DFT results

Q: What does r²SCAN give for orthorhombic Cu3 Hf1 Zr1 (Cmcm, orthorhombic)?
A: The electrons per atom (filled shells, Hf 5d) is 3.2, the band centre from the Fermi level (filled shells, Hf 5d) is -2.19 eV, the electrons per atom (filled shells, Zr 4d) is 3.3, the band centre from the Fermi level (filled shells, Zr 4d) is -2.17 eV, the electrons per atom (filled shells, Cu 3d) is 9.7 and the band centre from the Fermi level (filled shells, Cu 3d) is -3.48 eV.

Q: What does r²SCAN+rVV10 give for monoclinic C13H11F6N4P (P21/m, monoclinic)?
A: The electrons per atom (filled shells, N 2p) is 3.3, the band centre from the valence band top (filled shells, N 2p) is -4.61 eV, the electrons per atom (filled shells, F 2p) is 5.6 and the band centre from the valence band top (filled shells, F 2p) is -4.56 eV.

Task: estimate the r²SCAN result for tetragonal Ag1 La2 Pt2 (P4/mbm, tetragonal).
Answer: electrons per atom (filled shells, La 5d) 2.1, band centre from the Fermi level (filled shells, La 5d) -2.88 eV, electrons per atom (filled shells, La 4f) 0.2, band centre from the Fermi level (filled shells, La 4f) -2.63 eV, electrons per atom (filled shells, Pt 5d) 9.0 and band centre from the Fermi level (filled shells, Pt 5d) -3.31 eV

Task: estimate the r²SCAN result for orthorhombic Au3 Rb2 (Immm, orthorhombic).
Answer: electrons per atom (filled shells, Rb 4p) 6.0, band centre from the Fermi level (filled shells, Rb 4p) -12.52 eV, electrons per atom (filled shells, Au 5d) 9.8 and band centre from the Fermi level (filled shells, Au 5d) -4.03 eV

Task: estimate the r²SCAN result for orthorhombic Au2 La3 Sc1 (Ibam, orthorhombic).
Answer: electrons per atom (filled shells, Au 5d) 9.4 and band centre from the Fermi level (filled shells, Au 5d) -5.13 eV

Task: estimate the r²SCAN result for tetragonal Ag1 Pd14 Sb1 (P4/mmm, tetragonal).
Answer: electrons per atom (filled shells, Sb 5p) 3.0 and band centre from the Fermi level (filled shells, Sb 5p) -4.91 eV

Task: estimate the r²SCAN result for tetragonal Ge1 Ni1 V2 (P4/mmm, tetragonal).
Answer: electrons per atom (filled shells, V 3d) 4.0, band centre from the Fermi level (filled shells, V 3d) -1.85 eV, electrons per atom (filled shells, Ni 3d) 8.8, band centre from the Fermi level (filled shells, Ni 3d) -2.10 eV, electrons per atom (filled shells, Ge 4s) 1.4 and band centre from the Fermi level (filled shells, Ge 4s) -9.77 eV

Q: What does r²SCAN give for monoclinic Bi2 O6 Pt1 Zn1 (P21/c, monoclinic)?
A: The electrons per atom (filled shells, Pt 5d) is 7.7, the band centre from the valence band top (filled shells, Pt 5d) is -3.86 eV, the electrons per atom (filled shells, O 2p) is 5.0 and the band centre from the valence band top (filled shells, O 2p) is -3.56 eV.

Q: What does r²SCAN give for hexagonal Al3 Co1 Ge2 La3 (P-62m, hexagonal)?
A: The electrons per atom (filled shells, Al 3p) is 2.0, the band centre from the Fermi level (filled shells, Al 3p) is -2.92 eV, the electrons per atom (filled shells, Ge 4s) is 1.3, the band centre from the Fermi level (filled shells, Ge 4s) is -8.38 eV, the electrons per atom (filled shells, Ge 4p) is 2.9 and the band centre from the Fermi level (filled shells, Ge 4p) is -2.25 eV.

Task: estimate the r²SCAN result for Sc7Al (Fm-3m).
Answer: electrons per atom (filled shells, Sc 3d) 1.8, band centre from the Fermi level (filled shells, Sc 3d) -0.89 eV, electrons per atom (filled shells, Al 3p) 2.9 and band centre from the Fermi level (filled shells, Al 3p) -1.91 eV

Task: estimate the r²SCAN result for tetragonal Bi1 Mg1 Sc2 (P4/mmm, tetragonal).
Answer: electrons per atom (filled shells, Sc 3d) 2.0, band centre from the Fermi level (filled shells, Sc 3d) -1.26 eV, electrons per atom (filled shells, Bi 6s) 1.7, band centre from the Fermi level (filled shells, Bi 6s) -11.35 eV, electrons per atom (filled shells, Bi 6p) 4.1 and band centre from the Fermi level (filled shells, Bi 6p) -3.00 eV

Task: estimate the r²SCAN result for hexagonal Mg3 Pd2 Y3 Zn1 (P-62m, hexagonal).
Answer: electrons per atom (filled shells, Y 4d) 2.2, band centre from the Fermi level (filled shells, Y 4d) -1.84 eV, electrons per atom (filled shells, Pd 4d) 9.4, band centre from the Fermi level (filled shells, Pd 4d) -3.36 eV, electrons per atom (filled shells, Zn 3d) 10 and band centre from the Fermi level (filled shells, Zn 3d) -7.54 eV

Task: estimate the r²SCAN+U result for cubic Al1 O6 Sr2 U1 (Fm-3m, cubic).
Answer: electrons per atom (filled shells, O 2p) 4.9 and band centre from the valence band top (filled shells, O 2p) -3.11 eV

Task: estimate the r²SCAN result for tetragonal Al1 In4 La15 (P4/mmm, tetragonal).
Answer: electrons per atom (filled shells, La 5d) 2.3, band centre from the Fermi level (filled shells, La 5d) -1.05 eV, electrons per atom (filled shells, La 4f) 0.1, band centre from the Fermi level (filled shells, La 4f) -0.74 eV, electrons per atom (filled shells, In 5s) 1.2 and band centre from the Fermi level (filled shells, In 5s) -5.17 eV

Task: estimate the r²SCAN result for Y3In5O12 (Ia-3d).
Answer: electrons per atom (filled shells, Y 4d) 1.1, band centre from the valence band top (filled shells, Y 4d) -2.44 eV, electrons per atom (filled shells, In 5s) 0.5, band centre from the valence band top (filled shells, In 5s) -4.44 eV, electrons per atom (filled shells, In 5p) 0.7 and band centre from the valence band top (filled shells, In 5p) -2.64 eV

Task: estimate the r²SCAN result for orthorhombic Ca1 Ga1 O4 Tl1 (Cmcm, orthorhombic).
Answer: electrons per atom (filled shells, Ga 4p) 0.8, band centre from the valence band top (filled shells, Ga 4p) -2.89 eV, electrons per atom (filled shells, O 2p) 5.0 and band centre from the valence band top (filled shells, O 2p) -1.71 eV

Task: estimate the r²SCAN+rVV10 result for orthorhombic C10H8N2O5 (Ima2, orthorhombic).
Answer: electrons per atom (filled shells, N 2p) 3.6 and band centre from the valence band top (filled shells, N 2p) -6.89 eV

Task: estimate the r²SCAN result for orthorhombic Nb5 Pt1 Ta6 (Immm, orthorhombic).
Answer: electrons per atom (filled shells, Ta 5d) 3.9, band centre from the Fermi level (filled shells, Ta 5d) -1.87 eV, electrons per atom (filled shells, Nb 4d) 4.4, band centre from the Fermi level (filled shells, Nb 4d) -1.79 eV, electrons per atom (filled shells, Pt 5d) 8.7 and band centre from the Fermi level (filled shells, Pt 5d) -4.37 eV

Task: estimate the r²SCAN+rVV10 result for monoclinic Ba1 Sc1 Te3 (C2/m, monoclinic).
Answer: electrons per atom (filled shells, Te 5p) 4.8 and band centre from the valence band top (filled shells, Te 5p) -1.86 eV

Q: What does r²SCAN give for tetragonal Ag1 Au1 Ti2 (P4mm, tetragonal)?
A: The electrons per atom (filled shells, Ti 3d) is 2.9, the band centre from the Fermi level (filled shells, Ti 3d) is -1.42 eV, the electrons per atom (filled shells, Ag 4d) is 9.7, the band centre from the Fermi level (filled shells, Ag 4d) is -5.35 eV, the electrons per atom (filled shells, Au 5d) is 9.6 and the band centre from the Fermi level (filled shells, Au 5d) is -5.22 eV.

Task: estimate the r²SCAN result for La6PaO12 (R-3).
Answer: electrons per atom (filled shells, La 5d) 1.1, band centre from the Fermi level (filled shells, La 5d) -1.84 eV, electrons per atom (filled shells, La 4f) 0.2, band centre from the Fermi level (filled shells, La 4f) -0.93 eV, electrons per atom (filled shells, Pa 6d) 1.6 and band centre from the Fermi level (filled shells, Pa 6d) -2.55 eV

Task: estimate the r²SCAN+rVV10 result for Tl3LaY2S6 (C2/m).
Answer: electrons per atom (filled shells, Tl 6s) 1.9, band centre from the valence band top (filled shells, Tl 6s) -4.47 eV, electrons per atom (filled shells, Tl 6p) 0.9, electrons per atom (filled shells, La 5d) 1.7, electrons per atom (filled shells, La 4f) 0.2 and band centre from the valence band top (filled shells, La 4f) -1.80 eV

Task: estimate the r²SCAN result for orthorhombic F2 I1 Pb1 Rb1 (Cmcm, orthorhombic).
Answer: electrons per atom (filled shells, Rb 4p) 6.0, band centre from the valence band top (filled shells, Rb 4p) -9.20 eV, electrons per atom (filled shells, Pb 6s) 1.9, band centre from the valence band top (filled shells, Pb 6s) -5.98 eV, electrons per atom (filled shells, Pb 6p) 0.9 and band centre from the valence band top (filled shells, Pb 6p) -3.38 eV

Task: estimate the r²SCAN result for orthorhombic Al3 Ti4 V1 (Pmma, orthorhombic).
Answer: electrons per atom (filled shells, Ti 3d) 3.0, band centre from the Fermi level (filled shells, Ti 3d) -1.58 eV, electrons per atom (filled shells, V 3d) 3.8, band centre from the Fermi level (filled shells, V 3d) -1.64 eV, electrons per atom (filled shells, Al 3p) 2.5 and band centre from the Fermi level (filled shells, Al 3p) -2.93 eV